PBEsol run on Si/Ti co-substituted ZrO₂ (monoclinic, P21/c) with cation fractions of 3.12% and 3.12%, respectively, zero pressure, one Zr₃₀SiTiO₆₄ SQS finished: mean static relative permittivity at constant strain = 20.9, smallest principal static relative permittivity, strain-clamped = 17.1, intermediate principal static κ at fixed strain = 21.4, largest principal static relative permittivity ε^S = 24.2